At the HSE06 on r2SCAN geometries level, a Ga atom (bonded to 4 O; 2.62 Å from the defect) at interstitial H (charge -1; as a hydroxyl; nearest metals Ga at 2.3 Å, Ga at 2.5 Å, In at 2.6 Å, Ga at 2.6 Å and In at 2.9 Å) in a-InGaO (In:Ga = 1:1) (remark: such values missed their lab check; a learned potential made the glass; metals trap two of the electrons, and in HSE06 such forms are almost never as stable as charge +1; includes a lasting rearrangement of the glass) shows a NQCC C_Q for Ga-71 of -15.9 MHz.